Calculated properties

a-(Bi2O3)0.609(Nb2O5)0.13(ZrO2)0.104(TeO2)0.157 by r²SCAN+rVV10 (remark: a learned potential made the glass) => mass density ρ_m 7.588 g/cc, E-modulus 53.3 GPa, average number of nearest neighbors per cation 5.31, bond length averaged over all bonds 2.216 Å, ΔE_form -1.76 eV per atom
a-Fe48Ni26B10P16 by DFT-r2SCAN (remark: a learned potential made the glass) => mass density ρ_m 7.300 g/cc, average atomic coordination 11.8, bond length averaged over all bonds 2.475 Å, ΔE_form -0.146 eV per atom